Calculated properties

At the rVV10 level, Ti2N2Se (C2/m) shows a density of states within about 0.4 eV of the Fermi energy of 0.172 states/eV per atom. At the r2SCAN meta-GGA level, a neutral Sr vacancy (site 2 of 2) in Sr5Cu2O8 (I4/mmm) (45-atom cell) shows an avg. 1NN radial relaxation around the defect (+ outward, − inward) of 0.107 Å and a greatest distance moved by any host atom of 0.627 Å. At the r2SCAN meta-GGA level, a (001)-oriented film of TcSr2O4 (about 13 Å thick) shows a workfunction of 1.94 eV. According to optPBE-vdW, MoKCs2Br3Cl3 (Fmm2) (remark: doubtful) has a me* of 2.04 m₀. At the r2SCAN+D4+SOC level, a (110)-oriented BiAg5Mg4 surface (P4/mmm) (7.1 Å film) (remark: doubtful: it includes the strain energy of another functional's geometry) shows a surface energy of 0.82 J m-2. At the r2SCAN+D3(BJ)-ATM level, Pt2SnO6 (C2/m) (remark: doubtful) shows a me* of 0.99 m₀. According to r2SCAN meta-GGA, Cd substituting for Sn (site 2 of 5) in Sn5Rh3Y2 (Cmc2_1) (10% Cd) has an a of 4.446 Å, a length of lattice vector b of 26.19 Å, a c lattice constant of 7.199 Å, a doped-site bond distance d_avg, averaged over the 4 nearest neighbours of 2.807 Å and a lattice volume change on a per-atom basis of -0.333 %. According to r2SCAN+D3(BJ), a (001)-oriented Ga3Sr2 surface (Cmcm) (4.3 Å film) has a density of states within about 0.2 eV of the Fermi energy of 0.428 states/eV per atom. According to DFT (PBEsol), vanadium substituting for Mg in B8 MgTe (1 in 36) has a total spin magnetic moment of the cell of 3 μB and a largest on-site spin moment of 2.640 μB. At the HSE06 hybrid DFT level, a neutral Cu antisite on the Ga site in GaCuSi2O6 (R3) (40-atom cell) (remark: doubtful: the k-mesh, or the interpolation on it, may be too coarse) shows a calculated E_gap (HOMO-LUMO) of 0.056 eV. According to DFT (PBEsol), a (11-20) film of Ni2CuIn2 (about 8 Å thick (on the ordered crystal's own axes)) has a density of states within about 0.2 eV of the Fermi energy of 0.628 states/eV per atom. According to PET-OMAD-S (machine-learned potential), a neutral Ge antisite on the Al site in Al3PtHf3Ge2 (P31m) (27-atom cell, from the pure elements) has a ΔEf of 0.79 eV. At the HISS level, S substituting for P (site 2 of 3) in In6N2P3Sb (Pm) (1 in 6) shows a density of states within about 0.4 eV of the Fermi energy of 0.103 states/eV per atom. According to SevenNet-l3i5 (machine-learned potential), Ni substituting for Mn in Heusler AlFe2Mn (1 in 8) (remark: not the ground state) has a substitution energy E_sub of 0.48 eV. At the r2SCAN meta-GGA level, a (001)-oriented film of InI2 (about 11 Å thick) shows an E_vac − E_CBM of 3.99 eV. At the DFT-LDA level, a neutral P vacancy (site 1 of 4) in Al6NP4As (Pm) (24-atom cell, from the pure elements) (remark: doubtful: it includes the strain energy of another functional's geometry) shows a ΔEf of 3.16 eV.